Task: estimate the r2SCAN on HSE06 geometries result for H_{i}–Al_{Si} in low quartz (SiO2) (charge -1, spin 1/2, about C1 symmetry, nucleus: O with 2 Si at 1.61 to 1.62 Å, 2.45 Å from the atom with the most spin) (remark: this charge is never the stable one).
Answer: nuclear quadrupole coupling constant of ¹⁷O -5.17 MHz and net unpaired spin inside the atomic Voronoi polyhedron 0.021 electrons

Q: What does r2SCAN on HSE06 geometries give for a B_{i} center in monoclinic HfO2 (charge 0, spin 1/2, about C1 symmetry, nucleus: O with 1 B at 1.48 Å and 3 Hf at 2.10 to 2.21 Å, 1.48 Å from the atom with the most spin) (remark: this charge is never the stable one)?
A: The nuclear quadrupole coupling constant of ¹⁷O is -3.02 MHz and the net unpaired spin inside the atomic Voronoi polyhedron is 0.051 electrons.